Simulation summary

crystal  case  theory  remark  result
unsupported (101) thin film of polar orthorhombic HfO<sub>2</sub> (space group Pmn21) with a thickness of 2 metal-atom layers  indexed on a 3.4 × 5.1 × 3.8 Å cell, bare, faces named by its polarization as cut  r2SCAN+rVV10  not checked against measurements; the film left that phase as it relaxed, and what it became depends on the search  interlayer spacing between cation layers 1 and 2 (numbered from the positively polarized surface) 2.742 Å
slab model of the orthorhombic Pca21 Hf<sub>0.5</sub>Zr<sub>0.5</sub>O<sub>2</sub> (010) surface (free-standing, 6 cation layers)  polar axis c, Hf and Zr in alternate planes, with 1 × (O replaced by 2 Cl) on each face per 27 Å² cell  r2SCAN+rVV10  not checked against measurements  distance between cation planes 1 and 2, counting inward from the surface (average of top and bottom faces) 2.330 Å; distance between cation planes 2 and 3, counting inward from the surface (average of top and bottom faces) 2.698 Å; distance between cation planes 3 and 4, counting inward from the surface (average of top and bottom faces) 2.338 Å
slab model of the orthorhombic Pca21 ZrO<sub>2</sub> (001) surface (free-standing, 6 cation layers)  polar axis c, with 3 H2O taken up on each face per 27 Å² cell, faces named by its polarization as cut  r2SCAN+rVV10  not checked against measurements; the film left that phase as it relaxed, and what it became depends on the search  interlayer spacing between cation layers 1 and 2 (numbered from the positively polarized surface) 2.776 Å; interlayer spacing between cation layers 2 and 3 (numbered from the positively polarized surface) 2.362 Å; interlayer spacing between cation layers 3 and 4 (numbered from the positively polarized surface) 2.806 Å; interlayer spacing between cation layers 4 and 5 (numbered from the positively polarized surface) 2.364 Å; interlayer spacing between cation layers 5 and 6 (numbered from the positively polarized surface) 2.774 Å
freestanding (100)-oriented cubic fluorite CeO<sub>2</sub> (Fm-3m) film 6 cation layers thick  with 1 NH3 taken up on each face per 29 Å² cell  r2SCAN+rVV10  not checked against measurements  distance between cation planes 1 and 2, counting inward from the surface (average of top and bottom faces) 2.695 Å; distance between cation planes 2 and 3, counting inward from the surface (average of top and bottom faces) 2.717 Å; distance between cation planes 3 and 4, counting inward from the surface (average of top and bottom faces) 2.714 Å
unsupported (001) slab of rutile GeO<sub>2</sub> (space group P42/mnm) containing 9 cation layers  bare  r2SCAN+rVV10  not checked against measurements  distance between cation planes 1 and 2, counting inward from the surface (average of top and bottom faces) 1.068 Å; distance between cation planes 2 and 3, counting inward from the surface (average of top and bottom faces) 1.669 Å; distance between cation planes 3 and 4, counting inward from the surface (average of top and bottom faces) 1.342 Å; distance between cation planes 4 and 5, counting inward from the surface (average of top and bottom faces) 1.469 Å
a free-standing (10-10) film of 6 cation layers cut from wurtzite (P63mc) GaN  at -2% biaxial strain, bare  r2SCAN+rVV10  not checked against measurements  distance between cation planes 1 and 2, counting inward from the surface (average of top and bottom faces) 2.729 Å; distance between cation planes 2 and 3, counting inward from the surface (average of top and bottom faces) 2.782 Å; distance between cation planes 3 and 4, counting inward from the surface (average of top and bottom faces) 2.787 Å
free-standing θ-Al<sub>2</sub>O<sub>3</sub>(001) slab (C2/m) with 6 cation layers  indexed on a 11.8 × 2.9 × 5.6 Å cell, 2×1 cell, with 5 H2O taken up on each face per 34 Å² cell  r2SCAN+rVV10  not checked against measurements  distance between cation planes 1 and 2, counting inward from the surface (average of top and bottom faces) 2.613 Å; distance between cation planes 2 and 3, counting inward from the surface (average of top and bottom faces) 2.841 Å; distance between cation planes 3 and 4, counting inward from the surface (average of top and bottom faces) 2.608 Å
anatase TiO<sub>2</sub> (101) (bulk I41/amd, free-standing slab, 4 cation layers)  2×1 cell, with 2 HCl taken up on each face per 39 Å² cell  r2SCAN+rVV10  not checked against measurements  distance between cation planes 1 and 2, counting inward from the surface (average of top and bottom faces) 3.525 Å; distance between cation planes 2 and 3, counting inward from the surface (average of top and bottom faces) 3.529 Å
a free-standing (110) film of 7 cation layers cut from rock salt (Fm-3m) AlN  bare  r2SCAN+rVV10  not checked against measurements  distance between cation planes 1 and 2, counting inward from the surface (average of top and bottom faces) 1.208 Å; distance between cation planes 2 and 3, counting inward from the surface (average of top and bottom faces) 1.541 Å; distance between cation planes 3 and 4, counting inward from the surface (average of top and bottom faces) 1.398 Å